{"compound": "MoP", "space_group": "I4_1md, No. 109", "method": "DFT (r2SCAN)", "C11 [GPa]": 406, "C12 [GPa]": 162, "C13 [GPa]": 156, "C33 [GPa]": 328, "C44 [GPa]": 114, "C66 [GPa]": 183}
{"compound": "CaCoGa", "space_group": "P4/nmm, No. 129", "method": "DFT (r2SCAN)", "electric field gradient (EFG) Vzz at calcium nuclei [×10²¹ V/m²]": -0.02, "electric field gradient (EFG) Vzz at cobalt nuclei [×10²¹ V/m²]": 3.73, "EFG asymmetry parameter η at the Co site": 0.00, "size of the Co NMR quadrupolar coupling CQ [MHz]": 37.9, "highest zero-field quadrupole resonance frequency of the Co nuclei [MHz]": 8.12, "electric field gradient (EFG) Vzz at gallium nuclei [×10²¹ V/m²]": 2.74}